First-principles data

1. Ba11As4Se5 (space group Cc, no. 9): r2SCAN energy of formation -1.82 eV per atom
2. Ag2CdSiTeS3 (space group Cm, no. 8): HSE06 calculated band gap 1.51 eV
3. NdCoOsSi2 (001) (space group I-4m2, no. 119), without spin polarization: r2SCAN surface energy 1.60 J/m²
4. BaFe10Ge5 (space group P4/m, no. 83): r2SCAN density 7.20 g/cm³, energy above competing phases 104 meV/atom, cohesive energy 4.33 eV/atom, states at Fermi level 0.59 per eV per atom
5. Tl2ScSbSe4 (space group R-3m), (01-18) surface: r2SCAN+rVV10 surface energy 0.40 J/m²
6. MnIrB (010) (space group Cmcm, no. 63): r2SCAN surface energy 2.75 J/m²
7. NaFe(CO3)(SeO3) (space group R3, no. 146): r2SCAN+U net moment 0.00 μB per atom
8. Li2Zn6Al15TaO32 (space group R-3m): r2SCAN energy of formation -2.89 eV per atom
9. Ca3BeV12O32 (space group Cm, no. 8): HSE06 energy of formation -2.60 eV per atom
10. CsTaWN4 (space group I-4, no. 82): r2SCAN+rVV10 volume 23.2 Å³ per atom
11. HfSn2O6 (space group P4_2/mnm, no. 136): the study of doping limits (r2SCAN, against HSE06's band edges) p-type doping limit above the valence-band top 0.59 eV, n-type doping limit below the conduction-band bottom -0.56 eV
12. Zn2Al3Sb3Te2 (space group C2, no. 5): r2SCAN net moment 0.00 μB per atom